DFT results

| Crystal | Space group | Functional | N(E_F) [per eV per atom] |
|---|---|---|---|
| FeCo2Al3 | P4/mmm | r2SCAN | 0.22 |
| monoclinic TiCe4O4S4 | C2/m | r2SCAN | 0.63 |
| Ba2AuGa | R3m | r2SCAN+rVV10 | 0.65 |
| rhombohedral Zn17ScY | R3m | r2SCAN | 0.22 |
| tetragonal RuCoMn2 | P4/mmm | r2SCAN | 0.58 |
| MnAu3Zn5 | P63/mcm | r2SCAN | 0.22 |
| trigonal Cu2Fe2Zr3P4 | P-3m1 | r2SCAN | 0.37 |
| rhombohedral ZnMoZr | R-3m | r2SCAN | 0.68 |
| SrPdBN | P4/nmm | r2SCAN | 0.048 |
| Y2ZrIr3 | P-3m1 | r2SCAN | 0.56 |
| orthorhombic SnCu3Ni4 | Pmma | r2SCAN | 0.50 |
| orthorhombic Au2Ni3Nb | Cmmm | r2SCAN | 0.57 |